Calculated properties

1. amorphous indium zinc oxide with an atomic In:Zn ratio of 1:5, In atom (bonded to 6 O; 2.92 Å from the defect) at interstitial H (charge -1; as a hydroxyl; nearest metals Zn at 2.5 Å, Zn at 2.5 Å, Zn at 2.6 Å, Zn at 2.7 Å and In at 2.9 Å): LAK on r2SCAN geometries (remark: such values missed their lab check, which had only other elements; a learned potential made the glass; it may ionize in a larger cell; metals trap two of the electrons, and in HSE06 such forms are almost never as stable as charge +1; includes a lasting rearrangement of the glass) quadrupole coupling constant C_Q of ¹¹⁵In -143 MHz